r2SCAN+rVV10 gives UBr4Cl [P-1] a magnetic moment of 0.00 Bohr magnetons per atom.